ordered Hf0.5Zr0.5O2 in Pc, No. 7, S at the O position, polar orthorhombic phase, Hf and Zr in alternate (001) planes, charge +1, spin 1/2, on the O site with 2 Hf and 1 Zr at a mean 2.11 Å, about C1 symmetry, nucleus: O with 2 Zr at 2.05 to 2.14 Å and 1 Hf at 2.14 Å, 3.02 Å from the atom with the most spin; PBEsol on HSE06 geometries (remark: this charge is never the stable one); isotropic hyperfine interaction with the oxygen-17 nucleus -5.43 MHz; axial component of the ¹⁷O hyperfine tensor, (A∥ − A_iso)/2 -3.16 MHz; C_Q(¹⁷O) 1.87 MHz; spin density integrated over the atom's Voronoi cell 0.020 electrons
third transition state in the aqueous cleavage of the Hf-N bond of HfF3-NHHf(OH)3 (a cluster model of the oxidised surface of a nitride of Hf) by H2O2 (keeping its O-O bond), 3 further explicit waters, etchant at 1 mol/L, a path on which the metal first binds the new group; at this point: Hf-N breaks; ωB97M-V/SMD//B3LYP-D4; WBI of the Hf–N bond to the leaving group 0.07; charge of the central Hf in Knizia's intrinsic atomic orbital scheme 1.89 e; partial charge on the leaving nitrogen from intrinsic atomic orbital analysis -0.97 e
amorphous Ga2O3, Ga atom (bonded to 4 O; 2.99 Å from the defect) at interstitial H (charge -1; as H on metal; nearest metals Ga at 1.6 Å, Ga at 1.8 Å, Ga at 2.8 Å, Ga at 2.9 Å and Ga at 3.0 Å); r2SCAN meta-GGA (remark: not checked against measurements; a learned potential made the glass; usually not the lowest form at this charge; without the cell's charged background, about 0.2 eV higher per unit of positive charge; with the core hole its sign may differ); initial-state Ga 1s binding energy relative to the average for gallium in the defect-free film 0.34 eV; Ga 1s binding energy shift without final-state effects, relative to the same atom in the absence of the defect 0.13 eV
surface reaction H2(ad) → 2 H(ad) on Mo(110) with coadsorbed CH2CHCHCH2 (1.8 nm⁻²), cell cross-section 1.12 nm^2; RPBE//rev-vdW-DF2 (remark: the layer has a lower arrangement that the search missed); forward barrier E_a,fwd, referenced to the adsorbed reactant 0.13 eV; reverse activation barrier from the separately adsorbed products 1.15 eV; E_TS relative to the gas-phase reactant -0.09 eV
the reaction SiH3CH3* → SiH2CH3* + H* on Si-terminated Mo3Si(110) precovered with 17.0 O per nm², 1.35 nm² cell; rev-vdW-DF2 (remark: this method missed its lab check on clean surfaces' barriers; the surface itself rearranges; the layer rearranges into a lower form than its reference; it may split as it lands; the layer has a lower arrangement that the search missed; counts from the reactant's rearranged layer; the top may be too high, as its layer is in a higher form than the reactant's; the search may have missed a lower arrangement of the layer; may include a further rebuilding of the surface); forward barrier E_a,fwd, referenced to the adsorbed reactant 0.97 eV
the reaction HfCp2(NH)* + H* → HfCp(NH)* + CpH* on Hf/N-terminated HfN(100); rev-vdW-DF2 (remark: this method missed its lab check; an adsorbate's ring lies on the surface, and has nearly left its metal; the saddle is only one stage's, and another may be higher; the barrier may be far too high, as the path may not begin at the reactant's lowest pose; DFT didn't follow the whole path); activation energy relative to the separately adsorbed reactants 1.94 eV
BiSbTe3 in P2/m, No. 10, As at the Te position, ordered alloy, Wyckoff 2n, coordinated by 1 Sb and 2 Bi at an average distance of 3.04 Å; r2SCAN+rVV10 with HSE06 band edges (remark: this method missed its lab check); highest stable charge q 0.00 e; lower end of the stable charge-state range -1 e
Al/Ru-terminated RuAl(110) slab with Mo substituted for one of its top-layer Ru atoms; r2SCAN+rVV10 on rescaled rev-vdW-DF2 geometries (remark: the same calculation in rev-vdW-DF2 missed its lab check on pure metals; the slab may have a lower magnetic state); substitution energy of Mo for Ru relative to bulk Mo and bulk Ru 0.70 eV; energy of segregation from the corresponding site 4.2 Å deep to this site (negative if favorable) -0.43 eV